We ran rev-vdW-DF2 on Ge substituting for one Rh atom at a depth of 2.2 Å in Rh(111) (remark: this method missed its lab check on pure metals) and found that its substitution energy of Ge for Rh relative to bulk Ge and bulk Rh is -0.82 eV and its segregation energy relative to the equivalent site 4.3 Å below the surface (negative if this site is favored) is -0.27 eV.

When Zn on N's site in WN in Pm-3m is calculated with DFT-r2SCAN (remark: not checked against measurements), the Zn impurity formation energy, referenced to bulk Zn and N2 is 3.37 eV.